DFT results

| formula | space group | method | result |
|---|---|---|---|
| monoclinic Cs2H6TeO6Cl2 | P2_1/c, no. 14 | r2SCAN | energy above hull 0.0 meV/atom; cohesive energy 3.52 eV/atom; density 3.55 g/cm³; formation energy with spin-orbit coupling -1.321 eV/atom |
| orthorhombic In-Ga-Bi compound In8GaBi2 | Immm, no. 71 | r2SCAN | mean Bader charge (In) 0.10 e; mean Bader charge (Ga) -0.14 e; mean Bader charge (Bi) -0.34 e |
| triclinic C12H18Cl4N2OZn | P-1, no. 2 | r2SCAN+rVV10 | formation energy -0.37 eV per atom |
| orthorhombic Sr-Ag-Al compound Sr3Ag9Al2 | Immm, no. 71 | r2SCAN | mean Bader charge (Sr) 1.39 e; mean Bader charge (Ag) -0.62 e; mean Bader charge (Al) 0.69 e |
| AgAlCr4Se8 | F-43m | r2SCAN | mean Bader charge (Ag) 0.34 e; mean Bader charge (Al) 2.19 e; mean Bader charge (Cr) 1.27 e; mean Bader charge (Se) -0.95 e |
| tetragonal yttrium cobalt boride YCoB4 | I4/mmm, no. 139 | r2SCAN | states at the Fermi level 0.22 per eV per atom |
| tetragonal neodymium iridium germanide NdIr2Ge2 | P4/nmm, no. 129 | r2SCAN | mean Bader basin volume (Nd) 18.5 Å³; mean Bader basin volume (Ir) 22.0 Å³; mean Bader basin volume (Ge) 14.4 Å³ |
| natrochalcite-type Ni2NaH3S2O10 | - | r2SCAN+U | field gradient Vzz (Na) -1.03 ×10²¹ V/m²; field gradient's asymmetry (Na) 0.51; quadrupole coupling size (Na) 2.60 MHz; highest NQR line (Na) 1.35 MHz; field gradient Vzz (Ni) -7.94 ×10²¹ V/m²; field gradient's asymmetry (Ni) 0.47 |